Simulation summary

| compound | space group | case | functional | remark | result |
|---|---|---|---|---|---|
| Pd2PtFe9 | #164 | - | r²SCAN | - | density of states within about 0.4 eV of the Fermi level 0.872 states/eV per atom; spin polarisation near the Fermi level -69.64 %; largest spin moment on one atom 2.954 μB |
| Hf3TiSe6Te2 | P2/m | - | r²SCAN | - | density of states within about 0.4 eV of the Fermi level 0.251 states/eV per atom |
| Nb5Ba2O9 | #123 | - | SCAN+rVV10 | - | density of states within about 0.4 eV of the Fermi level 0.172 states/eV per atom |
| Ni2Hf2Si3 | #11 | - | HSE12 | - | density of states within about 0.4 eV of the Fermi level 0.234 states/eV per atom |
| φ-In2Ag | - | - | r2SCAN+rVV10 | doubtful: the k-mesh, or the interpolation on it, may be too coarse | density of states within about 0.4 eV of the Fermi level 0.338 states/eV per atom |
| A15 PdV3 | - | Zn(V) defect, 4.17% Zn | GGA-PBEsol | - | density of states within about 0.4 eV of the Fermi level 1.211 states/eV per atom |
| Pt2SnS2Se4 | #12 | N(Se) defect (next to 3 Pt), 1 in 12 | rVV10 | - | density of states within about 0.4 eV of the Fermi level 0.176 states/eV per atom |
| Ti4O5 | #87 | - | r2SCAN+SOC | - | density of states within about 0.4 eV of the Fermi level 0.493 states/eV per atom |
| TiF3 | Pm-3m | Ru substituting for Ti, 1 in 8 | GGA-PBEsol | - | density of states within about 0.4 eV of the Fermi level 0.475 states/eV per atom; spin polarisation near the Fermi level 89.29 %; net spin moment of the cell 6 μB; largest spin moment on one atom 0.774 μB |
| Ni2CuAl | R-3m | - | AM05 | - | density of states within about 0.4 eV of the Fermi level 1.115 states/eV per atom; largest spin moment on one atom 0.000 μB |
| ZrW2 | P63/mmc | - | r2SCAN+SOC | - | density of states within about 0.4 eV of the Fermi level 0.567 states/eV per atom |
| AlCoGe | #129 | Pb(Ge) defect, 1 in 8 | GGA-PBEsol | - | density of states within about 0.4 eV of the Fermi level 0.477 states/eV per atom; spin polarisation near the Fermi level 11.96 %; net spin moment of the cell 3.432 μB; largest spin moment on one atom 0.470 μB |
| InNb3 | #123 | Nb(In)^{0} defect, 32-atom cell | r2SCAN+D3(BJ) | - | density of states within about 0.4 eV of the Fermi level 0.689 states/eV per atom |
| PuPt2 | Fd-3m | neutral Pu-on-Pt antisite, 24-atom cell | r²SCAN | - | density of states within about 0.4 eV of the Fermi level 1.218 states/eV per atom; spin polarisation near the Fermi level 65.61 %; net spin moment of the cell 48.46 μB; largest spin moment on one atom 5.289 μB |
| Y2IrAl3 | P63/mmc | - | r2SCAN+SOC | - | density of states within about 0.4 eV of the Fermi level 0.499 states/eV per atom |
| L12 Ir3Nb | - | Sn(Ir) defect, 1 in 24 | optPBE-vdW | - | density of states within about 0.4 eV of the Fermi level 0.457 states/eV per atom |
| SnSb3 | Pmm2 | neutral H interstitial, 32-atom cell | DFT-LDA | - | density of states within about 0.4 eV of the Fermi level 0.409 states/eV per atom |
| Cu3AsS4 | P-43m | Cd substituting for Cu, 1 in 12 | MN12-L | - | density of states within about 0.4 eV of the Fermi level 0.232 states/eV per atom |
| Ti2Ge | #139 | Sn(Ge) defect, 1 in 10 | GGA-PBEsol | - | density of states within about 0.4 eV of the Fermi level 0.921 states/eV per atom |
| W3MoRu12 | Pmm2 | neutral Ru vacancy (site 5 of 8), 32-atom cell | GGA-PBEsol | - | density of states within about 0.4 eV of the Fermi level 0.977 states/eV per atom |
| CaMgAgGa | F-43m | Li substituting for Ag, 1 in 8 | r²SCAN | - | density of states within about 0.4 eV of the Fermi level 0.421 states/eV per atom |
| Al5GaAg | #123 | - | LAK | - | density of states within about 0.4 eV of the Fermi level 0.353 states/eV per atom |
| Sn4ZnCo2 | #166 | Zn(Co)^{0} defect, 28-atom cell | DFT-LDA | - | density of states within about 0.4 eV of the Fermi level 0.508 states/eV per atom |
| AuNiNb6 | #200 | Co(Ni) defect, 1 in 4 | GGA-PBEsol | - | density of states within about 0.4 eV of the Fermi level 1.151 states/eV per atom |